Calculated properties

GaAl3P2Sb2 (R3m) by DFT (LDA) => atomic volume 24.1 Å³ per atom
MgCdSeTe (R3m), at 2 GPa by DFT-r2SCAN => atomic volume 29.5 Å³ per atom